DFT results

Pd8In2S (P4/mmm, tetragonal) by DFT-r2SCAN => mean Bader basin volume (Pd) 16.4 Å³, mean Bader basin volume (In) 14.6 Å³, mean Bader basin volume (S) 14.0 Å³
Sr5Ge3F (I4/mcm) by DFT-r2SCAN => mean Bader basin volume (Sr) 21.6 Å³, mean Bader basin volume (Ge) 45.3 Å³, mean Bader basin volume (F) 15.8 Å³
Mn2NiSi (F-43m, cubic) by DFT-r2SCAN => mean Bader basin volume (Mn) 10.8 Å³, mean Bader basin volume (Ni) 12.1 Å³, mean Bader basin volume (Si) 14.3 Å³
MgGa2Al2 (I4/mmm, tetragonal) by DFT-r2SCAN => mean Bader basin volume (Mg) 8.4 Å³, mean Bader basin volume (Ga) 30.9 Å³, mean Bader basin volume (Al) 11.3 Å³
MgGaAl3 (P21/m) by DFT-r2SCAN => mean Bader basin volume (Mg) 7.0 Å³, mean Bader basin volume (Ga) 28.4 Å³, mean Bader basin volume (Al) 18.4 Å³
La4CrOSe6 (Pmn21) by DFT-r2SCAN => mean Bader basin volume (La) 21.0 Å³, mean Bader basin volume (Cr) 12.9 Å³, mean Bader basin volume (O) 13.8 Å³, mean Bader basin volume (Se) 30.7 Å³
Ti6IrP2 (P-62m, hexagonal) by DFT-r2SCAN => mean Bader basin volume (Ti) 11.3 Å³, mean Bader basin volume (Ir) 26.4 Å³, mean Bader basin volume (P) 22.3 Å³
Cu3GeSeS3 (Cm, monoclinic) by DFT-r2SCAN => mean Bader basin volume (Cu) 13.5 Å³, mean Bader basin volume (Ge) 14.2 Å³, mean Bader basin volume (Se) 26.1 Å³, mean Bader basin volume (S) 22.9 Å³
Cu4Zn (C2/m, monoclinic) by DFT-r2SCAN => mean Bader basin volume (Cu) 11.8 Å³, mean Bader basin volume (Zn) 11.8 Å³
CsMnS2 (C2/m, monoclinic) by r²SCAN+rVV10 => mean Bader basin volume (Cs) 37.9 Å³, mean Bader basin volume (Mn) 12.2 Å³, mean Bader basin volume (S) 33.5 Å³
C11H20AuClN2 (C2/c) by r²SCAN+rVV10 => mean Bader basin volume (N) 10.3 Å³, mean Bader basin volume (H) 6.8 Å³, mean Bader basin volume (Au) 31.3 Å³, mean Bader basin volume (C) 9.1 Å³, mean Bader basin volume (Cl) 31.5 Å³
Mg2CrV3O8 (R-3, rhombohedral) by r²SCAN+U => mean Bader basin volume (Mg) 5.2 Å³, mean Bader basin volume (Cr) 7.6 Å³, mean Bader basin volume (V) 7.8 Å³, mean Bader basin volume (O) 13.4 Å³
Nb14MoSn (P4/mmm, tetragonal) by DFT-r2SCAN => mean Bader basin volume (Nb) 17.7 Å³, mean Bader basin volume (Mo) 19.2 Å³, mean Bader basin volume (Sn) 23.0 Å³
Ca3Ni2Ge4 (C2/m, monoclinic) by DFT-r2SCAN => mean Bader basin volume (Ca) 14.3 Å³, mean Bader basin volume (Ni) 20.1 Å³, mean Bader basin volume (Ge) 26.0 Å³
CsRbPb2Sb2 (P3m1, trigonal) by r²SCAN+rVV10 => mean Bader basin volume (Cs) 41.7 Å³, mean Bader basin volume (Rb) 31.3 Å³, mean Bader basin volume (Pb) 41.8 Å³, mean Bader basin volume (Sb) 44.9 Å³
C18H22NiO14 (P-1) by r²SCAN+rVV10 => mean Bader basin volume (Ni) 8.8 Å³, mean Bader basin volume (H) 4.1 Å³, mean Bader basin volume (C) 8.7 Å³, mean Bader basin volume (O) 15.5 Å³